First-principles data

Crystal & Space group & System & Theory & Remark & Magnetic moment per atom [μB/atom] & experimental value \\
\hline
Ni2Pt7 & Fmmm & - & DFT (PBEsol) & - & 0.32 & - \\
Co3AgCu2 & P3m1 & - & PBEsol+SOC & - & 0.80 & - \\
Mn2Ge & P63/mmc & -3% uniaxial strain along [0001], other dimensions held & mBEEF & - & 2.09 & - \\
Ti3VCrN5 & R3m & - & MGGAC & - & 0.33 & - \\
Fe3Co4Pd & Pm & -1.5% biaxial strain in the (001) plane & DFT (PBEsol) & - & 1.86 & - \\
V4Mn5O12 & C2/c & - & mBEEF & - & 1.48 & - \\
rutile VO2 & P42/mnm & +1.12% shear strain between [110] and [001] & MS-B86bl & - & 0.33 & - \\
PtNO2F6 & Cmmm & - & DFT-LDA & - & 0.10 & - \\
MnPt2Ni3 & Pmmm & at 4 GPa & DFT (PBEsol) & doubtful: two programs disagree under PBEsol & 0.70 & - \\
CoCu3 & Pm-3m & spins up-up-down-down & DFT (PBEsol) & - & 0.00 & - \\
Zr3Co3Zn2Hg & Amm2 & -4.5% biaxial strain in the (001) plane & DFT (PBEsol) & - & 0.03 & - \\
L12 PtNi3 & Pm-3m & +1% biaxial strain in the (111) plane & PBEsol+SOC & - & 0.56 & unstrained PtNi3 (Cu3Au type, Pm-3m): saturation moment per atom = 0.415 μB (0 K, ordered state) \\
Ca2FePbO6 & I4/m & on the lattice of Sr2FePbO6 & LDA+SOC & - & 0.27 & - \\
Ta2W2Co & I4/mmm & - & DFT-LDA & not the ground state & 0.00 & - \\
Mo2Ta2S5Te3 & P3m1 & - & r2SCAN+rVV10 & doubtful: the run may have ended in a false, metastable or unconverged electronic or spin state & 0.06 & - \\
MnFe2Al3 & Cmmm & at 2 GPa & DFT-LDA & - & 0.49 & - \\
Zn2V3MnO8 & R-3m & - & DFT (PBEsol) & - & 0.69 & - \\
C15 TaCo2 & - & - & TASK & - & 1.28 & - \\
NiAuCo3In & P-6m2 & - & DFT (PBEsol) & - & 0.83 & - \\
CoV & Pm-3m & +1% uniaxial strain along [110] & LAK & - & 0.99 & - \\
TaVGe & P-62m & - & MS-B86bl & - & 0.41 & - \\
CoAl6 & R-3m & spins alternating (11-20) planes & MS-PBEl & - & 0.00 & - \\
Ti4Cr3C2N5 & R3m & - & DFT (r2SCAN) & - & 0.54 & - \\
TlNiAlF6 & P312 & +1.2% biaxial strain in the (0001) plane & hybrid DFT (HSE06) & - & 0.22 & - \\
La2VNiO6 & R-3 & - & DFT (PBEsol) & not the ground state & 0.24 & - \\
Cs2Eu2PAs & P4mm & - & MGGAC & - & 2.33 & - \\
Ca2IrAlO6 & C2/m & - & hybrid DFT (HSE06) & - & 0.20 & - \\
GdAgOS & P4/nmm & - & DFT (r2SCAN) & - & 1.75 & - \\
MgV2O5 & Cmcm & +2.4% uniaxial strain along [001], other dimensions held & DFT (PBEsol) & - & 0.25 & - \\
MnSiAl2 & I4/mmm & - & DFT (PBEsol) & - & 0.56 & - \\
L12 TiCo3 & Pm-3m & +0.75% uniaxial strain along [111] & DFT (PBEsol) & doubtful & 0.63 & - \\
BaEr2PdO5 & Immm & - & DFT (r2SCAN) & - & 0.74 & - \\